Simulation summary

## AlEt3 adsorbed on W(110), with half a layer of O in threefold hollows (2×1), coverage 0.88 per nm², reacted: split into AlC4H10 (on O) and C2H5 (on W), 1 Al-C bond opened
rev-vdW-DF2 results
remark: not checked against measurements; counts from the monomer, though the vapour can be largely dimers; other products may be lower
ΔE_ads, reactive, from the gas phase (exothermic < 0): -2.39 eV

## Si2H6 adsorbed on Ge(100)-(2×1), with one OH and one H on each dimer, and every OH on the same side of the row, coverage 0.78 per nm², reacted: split into SiOH3 (with OH from the surface, on Ge) and SiH4 (unbound), 1 Si-H and 1 Si-Si bonds opened and 1 Si-H bond formed
ωB97M-V//r2SCAN+rVV10 results
remark: not checked against measurements; other products may be lower
ΔE_ads, reactive, from the gas phase (exothermic < 0): -1.58 eV

## SiH2I2 over fluorinated c-Y2O3(111) (bixbyite, 3.1 F_br per nm²), coverage 0.52 per nm², reacted: split into SiH2I (on O and Y) and I (on Y), 1 I-Si bond opened
RPBE-D3//r2SCAN+rVV10 results
remark: not checked against measurements; other products may be lower
ΔE_ads, reactive, from the gas phase (exothermic < 0): -2.80 eV

## Si2Cl6/β-Si3N4(0001) (clean surface), coverage 0.67 per nm², reacted: split into Si2Cl4 (on N and Si) and 2 × Cl (on Si), 3 Si-Cl bonds opened and 1 Si-Cl bond formed
ωB97M-V//r2SCAN+rVV10 results
remark: not checked against measurements; the surface is metastable, as it has a lower form; other products may be lower
ΔE_ads, reactive, from the gas phase (exothermic < 0): -7.59 eV

## GaMe3 adsorbed on Si(100)-(2×1), with one Br on each dimer atom, coverage 0.85 per nm², reacted: split into GaC2H6Br (with Br from the surface, unbound) and CH3 (on Si), 1 Ga-C bond opened
ωB97M-V//r2SCAN+rVV10 results
remark: not checked against measurements; other products may be lower
ΔE_ads, reactive, from the gas phase (exothermic < 0): -1.36 eV

## EtSH adsorbed on GaAs(110), with one OH on each top Ga and one H on each top As, coverage 0.74 per nm², reacted: split into C2H5S (on Ga) and H (on O), 1 S-H bond opened
HSE06-D3//r2SCAN+rVV10 results
remark: not checked against measurements; the surface is metastable, as it has a lower form; other products may be lower
ΔE_ads, reactive, from the gas phase (exothermic < 0): -0.71 eV

## CF2 adsorbed on fluorinated anatase TiO2(001), with 4.7 terminal F per nm², coverage 0.78 per nm², reacted: split into CF (on O and Ti) and F (on Ti), 1 C-F bond opened
HSE06-D3//r2SCAN+rVV10 results
remark: not checked against measurements; the real surface's reconstruction is left out; other products may be lower
ΔE_ads, reactive, from the gas phase (exothermic < 0): -1.92 eV

## adsorption of SiH2Cl2 on fluorinated wurtzite ZnO(0001) carrying 5.6 bridging F per square nanometre, coverage 0.92 per nm², reacted: split into SiH2FCl (with F from the surface, unbound) and Cl (on Zn), 1 Si-Cl bond opened
ωB97M-V//r2SCAN+rVV10 results
remark: not checked against measurements; the slab has an unscreened polarization field; other products may be lower
ΔE_ads, reactive, from the gas phase (exothermic < 0): -1.93 eV

## ZnEt2 adsorbed on GaN(0001), with three F for every four top Ga atoms, coverage 0.95 per nm², reacted: split into ZnC2H5 (on F) and C2H5 (on Ga), 1 Zn-C bond opened
r2SCAN+rVV10 results
remark: not checked against measurements; the slab has an unscreened polarization field; other products may be lower
ΔE_ads, reactive, from the gas phase (exothermic < 0): -3.36 eV

## GaMe3 adsorbed on bare amorphous Al2O3, coverage 0.90 per nm², reacted: split into GaC2H6 (on O) and CH3 (on Al), 1 Ga-C bond opened
ωB97M-V//r2SCAN+rVV10 results
remark: not checked against measurements; one small patch, and a learned potential made the glass; other products may be lower
ΔE_ads, reactive, from the gas phase (exothermic < 0): -2.44 eV

## F2 on the bare In2O3(111) surface, bixbyite structure, coverage 0.56 per nm², reacted: split into 2 × F (on In), 1 F-F bond opened
RPBE-D3//r2SCAN+rVV10 results
remark: not checked against measurements; other products may be lower
ΔE_ads, reactive, from the gas phase (exothermic < 0): -3.38 eV